| crystal | space group | case | functional | remark | result |
|---|---|---|---|---|---|
| (0001)-oriented rhombohedral PtPd3Bi8 surface | R-3 | 11.7 Å thick layer | PET-OMAD-S (machine-learned potential) | - | surface energy 0.71 J/m2 |
| monoclinic Mo3N2 | C2/c | - | DFT-r2SCAN | - | lattice constant a 8.669 Å; lattice constant b 5.005 Å; lattice constant c 5.969 Å |
| scandium oxybromide | - | Ti_Sc in a sheet, site fraction 1/8 | PBEsol+SOC | - | net spin moment of the cell 1 μB; largest spin moment on one atom 0.820 μB; largest orbital moment on one atom, in size 0.059 μB |
| (101)-oriented tetragonal PdNi4 surface | I4/mmm | 10.1 Å thick layer | DFT-HSE06 | doubtful: the cells may be in different spin or electronic states, so their differences needn't come from the stated change | net moment 0.85 μB/atom |
| Ca5Zn2Al | Fmmm | Sn substituting for Zn, 1 in 8 | DFT-PBEsol | doubtful | substitution energy -1.09 eV |
| CoSb2O3Br2 | - | Pb substituting for Sb in a sheet, 25% Pb | HISS | not the ground state | calculated gap between filled and empty levels 2.516 eV; net spin moment of the cell 7 μB; largest spin moment on one atom 3.054 μB |
| (101)-oriented tetragonal Hf8Al surface | I4/mmm | 7.8 Å thick layer | DFT-PBEsol | - | density of states within about 0.2 eV of the Fermi level 1.168 states/eV per atom |
| (110)-oriented cubic Cs3IrH6 surface | Fm-3m | 9.5 Å thick layer | r2SCAN+D3(BJ)+SOC | - | surface energy 0.44 J/m2 |
| monoclinic In6Ga2Bi | C2/m | - | HISS+SOC | doubtful | density of states within about 0.2 eV of the Fermi level 0.386 states/eV per atom |
| (110)-oriented tetragonal Zn3Al surface | P4/mmm | 11.8 Å thick layer | MACE-MPA-0 (machine-learned potential) | - | surface energy 0.73 J/m2 |
| (100)-oriented monoclinic La2Rh2In3 surface | C2/m | 9.4 Å thick layer | DFT-PBEsol | - | work function 3.30 eV |
| In7GaS8 | Pm | - | MACE-MPA-0 (machine-learned potential) | - | bulk modulus 16 GPa |